Within HISS, the Au_i defect in m-HfO2 (net spin moment: 0 μB for charge +3, 1 μB for charge +2) (remark: one charge is never the lowest (negative U); this method missed its lab check) is found to have a triple donor level (2+/3+) above Ev of 2.72 eV and a triple donor level (2+/3+) below Ec of 3.86 eV.
Within BEEF-vdW on rev-vdW-DF2 geometries, an ordered monolayer of the phosphonic acid C6H7O3P (R-PO(OH)2 → RPO3H* + ½ H2, R = phenyl) on bare Ru(0001) substrate (3.97 molecules/nm², 2 per cell) (remark: this kind of calculation missed its lab check; such changes were mostly too negative) is found to have a work function difference (coated minus uncoated) of -2.46 eV.
Within ωB97X-D3(BJ), gaseous MoOBr⁺ (triplet, cation of: bromooxomolybdenum) is found to have an E_ZPE of 0.104 eV.
the reaction Ta(C2H5)F4* + H* → TaF4* + C2H6* on Al-terminated Al3Ta(110) was studied in RPBE//rev-vdW-DF2 (remark: a lower minimum lies just before the saddle), where its ΔE‡ from the separately adsorbed reactants equals 0.16 eV.
Within r²SCAN, F_i-S_Si in diamond cubic Si (minimum-energy configuration at every charge state) is found to have a relaxation volume (charge state +1, electron reservoir at the VBM) of 11.6 Å^3, a defect relaxation volume in charge state +1 at EF = E_CBM of 8.8 Å^3, a ∂E^f/∂ε_biax, (001) plane, tensile ε > 0, q = +1, EF = VBM of -89 meV/%, a dE_f/dε for uniaxial stress ∥ [110] (ε > 0 in tension, q = +1, EF = E_VBM, min. over orientations) of -113 meV/% and a strain coefficient of the formation energy (tension positive) for uniaxial loading along [110] with free lateral relaxation, most positive over orientations, charge +1, Fermi level at EV of 30 meV/%.
An ordered monolayer of the alkyne C12H5F17 (R-C≡CH → RCC* + ½ H2, R = 1H,1H,2H,2H-perfluorodecyl) on bare Mo(110) substrate (2.38 molecules/nm², 1 per cell) was studied in r²SCAN+rVV10 on rev-vdW-DF2 geometries (remark: not checked against measurements), where its energy change per molecule on reaction of the gas with the uncoated surface (negative if energy is released) equals -4.55 eV and its work function of the surface without the monolayer equals 4.76 eV.
a free-standing (100) film of 8 cation layers cut from tetragonal (P42/nmc) Hf0.5Zr0.5O2 (indexed on a 3.6 × 3.6 × 5.2 Å cell, Hf and Zr in alternate planes, with 5 H2O taken up on each face per 37 Å² cell) was studied in one-shot HSE06 on r²SCAN+rVV10 orbitals and geometries (remark: the same calculation in r2SCAN+rVV10 missed its lab check; rough, as the bare film leaves this phase), where its average adsorption energy E_ads per H2O molecule, referenced to the clean slab (negative if favourable) equals -0.819 eV.
Within HSE06-D3//r²SCAN+rVV10, OH adsorbed on an amorphous SiO2 surface carrying 4.1 F per nm² (non-dissociative adsorption, θ = 0.69 nm⁻²) (remark: not checked against measurements; one small patch, and a learned potential made the glass; the surface is metastable, as it has a lower form) is found to have an E_ads (negative for stable adsorption) of -0.23 eV.
A Ga atom (bonded to 4 O; 3.93 Å from the defect) at an O vacancy (charge +2; the missing O was bonded to 1 In, 1 Ga and 1 Zn; nearest metals Zn at 2.4 Å, In at 2.5 Å, Ga at 2.7 Å, Zn at 3.0 Å and In at 3.2 Å) in amorphous InGaZnO4 of low density (5.53 g/cm³) was studied in r²SCAN (remark: not checked against measurements; a learned potential made the glass; without the cell's charged background, about 0.2 eV higher per unit of positive charge; with the core hole its sign may differ), where its initial-state Ga 1s core-level binding energy shift relative to the Ga average in the defect-free film equals 0.56 eV and its initial-state Ga 1s core-level binding energy shift relative to the same atom in the defect-free structure equals 0.42 eV.
Within PBEsol on r²SCAN+rVV10 geometries, perovskite-type SrTiO3 incorporating 2 H in the interstices and 1 vacancy on the Sr sublattice per 8 formula units (configuration: lowest-energy found, stress: none, space group: Pm, axes: pseudocubic (a ≤ b ≤ c)) (remark: not checked against measurements) is found to have a mean Born effective charge Z*aa of O of -3.04 e, an average Born effective charge of O along the b axis of -2.85 e, a mean Z*cc(O) of -2.89 e, a mean Born effective charge Z*aa of H of 0.39 e, an average Born effective charge of H along the b axis of 0.44 e and a mean Z*cc(H) of 0.37 e.
Within rev-vdW-DF2, H atom adsorbed on Ir(111) at a CH precoverage of 7.8 nm⁻² (periodic surface cell of 1.03 square nanometres) (remark: this method missed its lab check on clean surfaces) is found to have an E_form (ref. H2(g)) of -0.34 eV and a change in adsorption energy relative to the clean surface (positive = weaker binding) of 0.16 eV.
the elementary step Co(CH2CHCH2)(CO)3* → Co(CH2CHCH)(CO)3* + H* on CoSi(100) (Co/Si termination, Si precoverage 14.1 nm⁻²) (periodic surface cell of 1.56 square nanometres) was studied in RPBE//rev-vdW-DF2 (remark: the surface itself rearranges), where its saddle-point energy with respect to the gaseous reactant equals 1.23 eV.
a Si₂Ge≡Ge• centre near the SiO2/relaxed Si0.75Ge0.25(001) interface (0.9 Å into the Si0.75Ge0.25 from interface 1, total charge +1, reaction: Ge-H + H on an anion → bare Ge + H2) was studied in r²SCAN + harmonic transition-state theory (remark: one path at one site in one model; the reactants have a lower arrangement; only H's modes are counted; no tunnelling; the same calculation in HSE06 missed its lab check), where its forward-rate isotope ratio, H over D, at T = 125 °C equals 3.3 and its forward-rate isotope ratio, H over D, at T = 400 °C equals 2.2.
A Zn atom (bonded to 5 O; 2.95 Å from the defect) at an O vacancy holding one H (charge +1; as H on metal; the missing O was bonded to 2 Ga and 1 Zn; nearest metals Ga at 1.8 Å, Zn at 2.1 Å, Ga at 2.3 Å, Zn at 2.9 Å and In at 3.2 Å) in amorphous phase of In-Ga-Zn-O with 2:1:2 cation stoichiometry was studied in r²SCAN (remark: not checked against measurements; a learned potential made the glass; without the cell's charged background, about 0.2 eV higher per unit of positive charge; with the core hole its sign may differ), where its initial-state Zn 1s core-level binding energy shift relative to the Zn average in the defect-free film equals 0.12 eV and its initial-state Zn 1s core-level binding energy shift relative to the same atom in the defect-free structure equals -0.19 eV.
Within ωB97M-V//ωB97X-D3(BJ), the gas-phase dissociative electron attachment e⁻ + TMDSO → (CH3)2SiHOSiH(CH2)CH3⁻ + H (parent molecule: 1,1,3,3-tetramethyldisiloxane) (remark: not checked against measurements) is found to have a 0 K thermochemical threshold energy of 2.94 eV.
Within ωB97M-V//ωB97X-D3(BJ), the gas-phase dissociation ZnMe2(SMe2) → ZnMe(SMe2) + CH3 (remark: not checked against measurements) is found to have a D_0 of 3.20 eV.
Within a mean-field microkinetic model on rev-vdW-DF2 (worse than guessing on published processes), thermal ALD of RhAl on Al/Rh-terminated RhAl(110) from Rh(acac)3, then Al(CH3)3 (doses: 10 Pa for 2 s then 100 Pa for 10 s, with 5 s purges, acac: acetylacetonate) (remark: this model missed its lab check; the model has no sink for the precursor's carbon, so any that stays limits growth; no growth of RhAl, with solid C favoured; that may be false, as this functional puts deposition too far uphill; not yet steady) is found to have a net GPC (Al, 200 °C) of 0.0056 atoms/nm², a net GPC (Rh, 200 °C) of 0.00 atoms/nm², a net GPC (Al, 300 °C) of 0.19 atoms/nm² and a net GPC (Rh, 300 °C) of 0.00 atoms/nm².
Within r²SCAN + T-matrix and Boltzmann transport, the Zr_Al defect in wurtzite AlN (defect charge +1, conc. 1E20 cm-3, w/o free-carrier scattering, directional avg.) (remark: this method missed its lab check on dopants that give free carriers; the defect's scattering is probably a little low) is found to have a κ_lat at 300 K with boundary scattering (L = 20 nm) of 29.0 W/mK, a κ_lat at 300 K with boundary scattering (L = 100 nm) of 59.1 W/mK and a κ_lat at 300 K with boundary scattering (L = 1000 nm) of 91.6 W/mK.
crystalline InGaZnO4 (R3m) at a substitutional Tl doping level of 3.1×10²¹/cm³ (Ga-site fraction 25%) (gallium and zinc occupying different crystal layers, neutral dopant superlattice, r2SCAN cell parameters of the undoped host, SOC excluded) was studied in HSE06 on r²SCAN geometries (remark: not checked against measurements), where its free carriers per dopant in the host bands equals 0.00, its calculated host bandgap before doping equals 2.996 eV and its calculated gap between occupied and unoccupied bands of the doped supercell at the sampled k-points equals 2.629 eV.
the loss of one I atom from adsorbed AlI2 to the Al/Sc-terminated Al3Sc(111) surface, leaving AlI* and I* was studied in r²SCAN+rVV10//rev-vdW-DF2 (remark: this method puts whole depositions too far uphill), where its energy change of the surface reaction, each species adsorbed on its own equals -0.33 eV.
Within HSE06 ΔSCF on r²SCAN+rVV10 geometries, a C atom (bonded to 2 H and 2 C) of intact adsorbed EtCOOH on amorphous Al2O3 with 7.2 OH groups/nm² (surface concentration Γ = 0.90 nm⁻²) (remark: not checked against measurements; one small patch, and a learned potential made the glass; the surface is metastable, as it has a lower form) is found to have a core-level C 1s binding-energy shift (relative to C bonded to 2 H and 2 C in gaseous EtCOOH) of -0.23 eV.
Within optB88-vdW//rev-vdW-DF2, Ru(CO) adsorbed on Ru/Si-terminated CsCl-type RuSi(110) (remark: the same calculation in rev-vdW-DF2 missed its lab check) is found to have a ΔEf [Ru(s), CH4(g), H2O(g), H2(g) reference] of 2.42 eV.
one Ne atom on free-standing graphene with a divacancy whose 4 rim atoms are replaced by O was studied in transition-state theory on rev-vdW-DF2 on r²SCAN+rVV10 geometries (remark: not checked against measurements; rough, by a factor of ten or more; no tunnelling), where its log10 of the permeation rate per pore in s⁻¹ from the gas at 1 bar and 25 °C equals -40.0 and its log10 of the permeation rate per pore in s⁻¹ from the gas at 1 bar and 400 °C equals -14.4.